Simulation summary

* strontium hydride (SrH2) (space group Pnma, No. 62), constrained to the BaH2 lattice: DFT (PBEsol) mean distance to the nearest neighbour 2.574 Å, mean distance from the Sr site to its 9 nearest neighbours 2.739 Å
* Li2CrF6 (space group P42/mnm), +1% uniaxial strain along [001], other dimensions held: DFT (PBEsol) mean distance to the nearest neighbour 1.865 Å, shortest distance from Cr to its first shell of neighbours 1.817 Å, longest distance from Cr to its first shell of neighbours 1.839 Å
* Fe2CoPd intermetallic (space group P4/mmm, No. 123), (001) biaxial strain, ε∥ = -4.5%, ε⊥ = 0: DFT (PBE) mean distance to the nearest neighbour 2.454 Å, shortest distance from Co to its first shell of neighbours 2.398 Å, longest distance from Co to its first shell of neighbours 2.624 Å
* ordered AlSe0.5S0.5, 2D slab: DFT (PBEsol) (remark: doubtful) mean distance to the nearest neighbour 2.380 Å
* Ge3C (space group P3m1, No. 156), uniaxially strained by -2.4% along [11-20], zero transverse strain: DFT (PBEsol) mean distance to the nearest neighbour 2.132 Å, shortest distance from C to its first shell of neighbours 1.988 Å, longest distance from C to its first shell of neighbours 2.157 Å
* wurtzite aluminum nitride, [1-100]–[0001] shear strain: +1.12%: DFT (PBEsol) mean distance to the nearest neighbour 1.890 Å, shortest distance from N to its first shell of neighbours 1.889 Å, longest distance from N to its first shell of neighbours 1.904 Å
* SnSi3 (space group Fmm2), +3% uniaxial strain along [001], other dimensions held: DFT (PBEsol) mean distance to the nearest neighbour 2.440 Å, shortest distance from Sn to its first shell of neighbours 2.578 Å, longest distance from Sn to its first shell of neighbours 2.650 Å
* Ru5GeSi4 (space group R-3m), +3.6% shear strain between [1-100] and [11-20]: r2SCAN meta-GGA mean distance to the nearest neighbour 2.501 Å, shortest distance from Ge to its first shell of neighbours 2.526 Å, longest distance from Ge to its first shell of neighbours 2.588 Å
* ordered Hf0.25Ti0.75O2 (space group P2, No. 3), (001) biaxial strain, ε∥ = +2.25%, ε⊥ = 0: DFT (PBE) mean distance to the nearest neighbour 1.920 Å, shortest distance from O to its first shell of neighbours 1.872 Å, longest distance from O to its first shell of neighbours 2.254 Å
* diindium tritelluride (In2Te3), 2D slab: DFT (PBE) mean distance to the nearest neighbour 2.819 Å, height between the outermost atoms 5.247 Å, lattice constant a 4.274 Å, mean distance from the In site to its first shell of neighbours 3.075 Å
* zirconium manganese aluminum arsenide (ZrMn6Al3As3) (space group P-6m2, No. 187), (0001) biaxial strain, ε∥ = +4.5%, ε⊥ = 0: DFT (PBEsol) mean distance to the nearest neighbour 2.574 Å, shortest distance from As to its first shell of neighbours 2.530 Å, longest distance from As to its first shell of neighbours 2.897 Å
* TaNb5As3P3 (space group Cm, No. 8), [010]–[001] shear strain: +3.6%: r2SCAN meta-GGA mean distance to the nearest neighbour 2.531 Å, shortest distance from Nb to its first shell of neighbours 2.506 Å, longest distance from Nb to its first shell of neighbours 2.679 Å
* Ti5Co11 intermetallic (space group P4mm, No. 99), (100) biaxial strain, ε∥ = +1.6%, ε⊥ = 0: DFT (PBEsol) mean distance to the nearest neighbour 2.465 Å, shortest distance from Ti to its first shell of neighbours 2.394 Å, longest distance from Ti to its first shell of neighbours 2.870 Å
* δ3-molybdenum mononitride, (0001) biaxial strain, ε∥ = +2.4%, ε⊥ = 0: DFT (PBE) mean distance to the nearest neighbour 2.167 Å, shortest distance from Mo to its first shell of neighbours 2.154 Å, longest distance from Mo to its first shell of neighbours 2.263 Å
* barium bismuthate (BaBiO3) (space group P21/c, No. 14), constrained to the SrBiO3 lattice: r2SCAN meta-GGA mean distance to the nearest neighbour 2.216 Å, mean distance from the Ba site to its 8 nearest neighbours 2.841 Å
* CoFe4 intermetallic (space group P-1, No. 2), constrained to the CoCu4 lattice: DFT (PBEsol) (remark: doubtful) mean distance to the nearest neighbour 2.472 Å, mean distance from the Fe site to its 12 nearest neighbours 2.509 Å
* tungsten platinum selenide (WPtSe4) (space group Pmn21, No. 31), constrained to the WSnSe4 lattice: rev-vdW-DF2 mean distance to the nearest neighbour 2.566 Å, mean distance from the Pt site to its 6 nearest neighbours 2.589 Å
* hafnium ruthenium molybdenum nitride (HfRuMoN3) (space group I4mm, No. 107), constrained to the HfTiMoN3 lattice: DFT (PBEsol) mean distance to the nearest neighbour 2.043 Å, mean distance from the Ru site to its 6 nearest neighbours 2.192 Å
* Ge2PtS3Se3, 2D slab, constrained to the Sn2PtS3Se3 lattice: DFT (PBE) mean distance to the nearest neighbour 2.497 Å, height between the outermost atoms 2.972 Å, mean distance from the Ge site to its 6 nearest neighbours 2.575 Å
* Fe3Ni2 intermetallic (space group C2/m, No. 12), ε_biax = +2.4% in the (100) plane: DFT (PBEsol) (remark: doubtful: the cells may differ in a second way, such as a distortion that only some of them made, so their differences needn't come from the stated change) mean distance to the nearest neighbour 2.366 Å, shortest distance from Ni to its first shell of neighbours 2.317 Å, longest distance from Ni to its first shell of neighbours 3.136 Å, strain normal to the (100) plane -2.657 %
* A7 antimony, (0001) biaxial strain, ε∥ = +2%, ε⊥ = 0: DFT (PBE) mean distance to the nearest neighbour 2.981 Å, shortest distance from Sb to its first shell of neighbours 2.981 Å, longest distance from Sb to its first shell of neighbours 2.981 Å
* ordered In0.5Ga0.5Se, 2D slab, +4% in-plane biaxial strain: DFT (PBEsol) mean distance to the nearest neighbour 2.589 Å, height between the outermost atoms 4.941 Å, shortest distance from In to its first shell of neighbours 2.609 Å, longest distance from In to its first shell of neighbours 2.641 Å
* lead strontium copper oxide (PbSrCuO3) (space group Imm2, No. 44), constrained to the BaSrCuO3 lattice: DFT-LDA mean distance to the nearest neighbour 2.130 Å, mean distance from the Pb site to its 7 nearest neighbours 2.641 Å
* ReSSe, 2D slab: DFT (PBE) mean distance to the nearest neighbour 2.440 Å, height between the outermost atoms 3.396 Å, lattice constant a 3.104 Å, lattice constant b 5.869 Å, mean distance from the Re site to its 6 nearest neighbours 2.484 Å
* cadmium(II) oxide (CdO) (space group Cmcm, No. 63), constrained to the HgO lattice: PBE+D3(BJ) (remark: doubtful) mean distance to the nearest neighbour 2.153 Å, mean distance from the Cd site to its 2 nearest neighbours 2.161 Å
* mercury gallium selenide (HgGaSe2), 2D slab: DFT (PBEsol) mean distance to the nearest neighbour 2.543 Å, height between the outermost atoms 5.620 Å, lattice constant a 3.614 Å, mean distance from the Hg site to its 4 nearest neighbours 2.717 Å
* potassium silver telluride (KAgTe) (space group P4/nmm, No. 129), uniaxially strained by +1.5% along [100], zero transverse strain: DFT (PBEsol) mean distance to the nearest neighbour 3.084 Å, shortest distance from Te to its first shell of neighbours 2.882 Å, longest distance from Te to its first shell of neighbours 2.908 Å
* scandium indium nitride (Sc2InN3) (space group P-3m1, No. 164), [0001]–[1-100] shear strain: +2.4%: DFT (PBE) mean distance to the nearest neighbour 2.258 Å, shortest distance from N to its first shell of neighbours 2.231 Å, longest distance from N to its first shell of neighbours 2.353 Å
* Zr3VN4 (space group Pm-3m), +1% biaxial strain in the (001) plane, other dimensions held: DFT (PBE) mean distance to the nearest neighbour 2.260 Å, shortest distance from V to its first shell of neighbours 2.260 Å, longest distance from V to its first shell of neighbours 2.283 Å
* CuRh2N2Cl2 (space group R3m, No. 160), (11-20) biaxial strain, ε∥ = +2.25%, ε⊥ = 0: DFT (PBEsol) mean distance to the nearest neighbour 2.084 Å, shortest distance from Cl to its first shell of neighbours 2.297 Å, longest distance from Cl to its first shell of neighbours 2.621 Å
* calcium lead hafnium oxide (CaPbHf2O6) (space group P4/mmm, No. 123), constrained to the CaPbTi2O6 lattice: DFT (PBE) mean distance to the nearest neighbour 2.115 Å, mean distance from the Hf site to its 6 nearest neighbours 1.965 Å
* ordered SnS1.5Te0.5 (space group Ima2, No. 46), [100]–[001] shear strain: +3%: DFT (PBE) mean distance to the nearest neighbour 2.657 Å, shortest distance from S to its first shell of neighbours 2.589 Å, longest distance from S to its first shell of neighbours 2.686 Å